DFT results

2H-AlN, substitutional S on the N site paired with substitutional C on the N site, charge +1, spin 1/2, about Cs symmetry, nucleus: S with 4 Al at 2.21 to 2.30 Å, part of the defect, 2.96 Å from the atom with the most spin by PBEsol on HSE06 geometries -> quadrupole coupling eQVzz/h of ³³S -4.90 MHz, net spin on the atom (in its Voronoi cell) 0.085 electrons
α-quartz SiO2 [P3221], Mg on Si's site next to S on O's site, charge -1, spin 1/2, about C1 symmetry, nucleus: S with 1 Si at 2.08 Å and 1 Mg at 2.53 Å, part of the defect and with the most spin by r2SCAN on HSE06 geometries (remark: the sign means little, as η is near 1) -> quadrupole coupling eQVzz/h of ³³S -35.3 MHz
alpha-Ge, substitutional S atom paired with a substitutional Bi atom, at the measured lattice, charge 0, spin 1/2, about Cs symmetry, nucleus: S with 3 Ge at 2.31 to 2.67 Å, part of the defect, 2.67 Å from the atom with the most spin by PBEsol on HSE06 geometries (remark: this charge is never the stable one; sensitive to the k-mesh) -> quadrupole coupling eQVzz/h of ³³S 20.1 MHz, net spin on the atom (in its Voronoi cell) 0.116 electrons
cubic BN, missing B atom paired with substitutional S on the N site, charge +1, spin 1/2, about Cs symmetry, nucleus: S with 3 B at 1.88 to 1.89 Å, part of the defect, 2.37 Å from the atom with the most spin by PBEsol on HSE06 geometries (remark: may be spin-contaminated) -> quadrupole coupling eQVzz/h of ³³S -20.5 MHz, net spin on the atom (in its Voronoi cell) 0.049 electrons
monoclinic HfO2 [P21/c], Ba on Hf's site next to S on O's site, charge +1, spin 1/2, on the O site with 3 Hf at a mean 2.08 Å, about C1 symmetry, nucleus: S with 2 O at 1.66 to 2.02 Å, 3 Hf at 2.48 to 3.21 Å and 1 Ba at 2.84 Å, part of the defect and with the most spin by HSE (remark: this charge is never the stable one; the sign means little, as η is near 1) -> quadrupole coupling eQVzz/h of ³³S -48.1 MHz, field-gradient asymmetry η 0.94